MgLu2O4 (I4/mmm) | PBE (remark: doubtful) | hole effective mass (harmonic mean over directions): 1.305 m₀
Sb2Sc2Se3Te3 (Pm) | PBE+D3(BJ) (remark: doubtful: the gap is so narrow that the bands may be inverted) | hole effective mass (harmonic mean over directions): 0.544 m₀
Ge2SbScTe5 (P3m1) | SCAN | hole effective mass (harmonic mean over directions): 0.100 m₀
ordered GeS0.5Se0.5 (Pmn2_1) | rev-vdW-DF2 | hole effective mass (harmonic mean over directions): 0.312 m₀ | isotropic shear modulus μ (Hill approximation): 20.09 GPa | E_VRH: 48.92 GPa | polycrystalline Poisson's ratio ν (Hill average): 0.218
YLuO3 (P3m1), -2% biaxial strain in the (0001) plane | PBE | hole effective mass (harmonic mean over directions): 0.897 m₀ | E(ε) − E(0): 10.19 meV atom⁻¹ | average in-plane normal stress (+ tensile, − compressive): -6.014 GPa
Zr2SiGeO8 (Cm) | BLYP (remark: doubtful) | hole effective mass (harmonic mean over directions): 8.683 m₀
inverse spinel MgGa2O4 (Imma), -2.4% uniaxial strain along [010], other dimensions held | GLLB-SC (remark: doubtful) | hole effective mass (harmonic mean over directions): 1.175 m₀
Hg2SO4 (P2/c), -1% biaxial strain in the (001) plane | r²SCAN+D3(BJ) | hole effective mass (harmonic mean over directions): 0.513 m₀ | E(ε) − E(0): 0.792 meV atom⁻¹ | average in-plane normal stress (+ tensile, − compressive): -0.599 GPa
In3B5N8 (C2) | BLYP (remark: doubtful) | hole effective mass (harmonic mean over directions): 2.285 m₀
MgZn7O8 (Pm), +0.8% uniaxial strain along [010] | PBE | hole effective mass (harmonic mean over directions): 0.545 m₀ | E(ε) − E(0): 0.287 meV atom⁻¹ | tension-positive uniaxial stress: 0.954 GPa
PbMgSeTe (P3m1), 3 GPa | WC | hole effective mass (harmonic mean over directions): 0.402 m₀
ZnPtO3 (Cmcm), 6 GPa | r2SCAN (remark: doubtful) | hole effective mass (harmonic mean over directions): 1.405 m₀